DFT results

HSE06 on r2SCAN geometries run on amorphous InGaZnO4 of low density (4.75 g/cm³), O atom (bonded to 1 In, 1 Ga and 1 Zn; 3.32 Å from the defect) at interstitial H (charge +1; as a hydroxyl; nearest metals Ga at 2.2 Å, Zn at 2.3 Å, Zn at 2.4 Å, In at 3.1 Å and Ga at 3.1 Å) (remark: such values missed their lab check; a learned potential made the glass; includes a lasting rearrangement of the glass) finished: quadrupole coupling C_Q of ¹⁷O = 5.28 MHz